PBE run on Fe3CoPt3Ni5 (Pmm2, No. 25), +1% biaxial strain in the (001) plane finished: density of states within about 0.4 eV of the Fermi level = 0.808 states/eV per atom, spin polarisation near the Fermi level = -53.04 %, largest spin moment on one atom = 3.047 μB
PBEsol run on Sr2Cu3InO7 (Pmmm, No. 47), +2% uniaxial strain along [001] finished: density of states within about 0.4 eV of the Fermi level = 0.280 states/eV per atom
LDA run on elemental bismuth-I (remark: doubtful) finished: density of states within about 0.4 eV of the Fermi level = 0.163 states/eV per atom, Drude plasma energy (along c) = 1.692 eV, resistivity times mean free path, ρλ (mean over directions) = 88.18 10⁻¹⁶ Ω m², resistivity times mean free path, ρλ (in the basal plane) = 77.53 10⁻¹⁶ Ω m², resistivity times mean free path, ρλ (along c) = 121.6 10⁻¹⁶ Ω m²
rVV10 run on PtMo3Te8 (Pmm2, No. 25), +0.75% biaxial strain in the (010) plane finished: density of states within about 0.4 eV of the Fermi level = 0.412 states/eV per atom, energy relative to the unstrained cell = 0.952 meV/atom, mean in-plane stress, positive in tension = 0.768 GPa
r2SCAN run on VSnTe4 (P2/m, No. 10) finished: density of states within about 0.4 eV of the Fermi level = 0.554 states/eV per atom, largest spin moment on one atom = 1.619 μB
GFN1-xTB (tight binding) run on TaSi3C4 (P3m1), -1.5% uniaxial strain along [11-20] finished: density of states within about 0.4 eV of the Fermi level = 0.270 states/eV per atom
PBE+D3(BJ) run on In2Ga3AuAs6 (P3m1, No. 156) finished: density of states within about 0.4 eV of the Fermi level = 0.255 states/eV per atom
PBE+D3(BJ) run on Mo3ReS5Se3 (P3m1), +3% uniaxial strain along [1-100], other dimensions held finished: density of states within about 0.4 eV of the Fermi level = 0.238 states/eV per atom, spin polarisation near the Fermi level = 13.79 %, largest spin moment on one atom = 0.280 μB, energy relative to the unstrained cell = 7.600 meV/atom, uniaxial stress, positive in tension = 4.320 GPa
LDA+U run on InCuO (Cmme, No. 67) (remark: doubtful: the average over energy may be far from the value at the Fermi level itself, and can even change the other way) finished: density of states within about 0.4 eV of the Fermi level = 0.126 states/eV per atom
PBE run on Sc2TaNbN4 (P3m1, No. 156), +1.2% biaxial strain in the (11-20) plane finished: density of states within about 0.4 eV of the Fermi level = 0.132 states/eV per atom, energy relative to the unstrained cell = 5.239 meV/atom, mean in-plane stress, positive in tension = 6.454 GPa
WC run on beta-pyrochlore RbOs2O6, +3% biaxial strain in the (001) plane finished: density of states within about 0.4 eV of the Fermi level = 0.618 states/eV per atom
PBE run on FePtPdNi (Pmm2, No. 25), +3.6% biaxial strain in the (001) plane finished: density of states within about 0.4 eV of the Fermi level = 1.007 states/eV per atom, spin polarisation near the Fermi level = -55.51 %, largest spin moment on one atom = 3.211 μB, energy relative to the unstrained cell = 20.58 meV/atom, mean in-plane stress, positive in tension = 6.332 GPa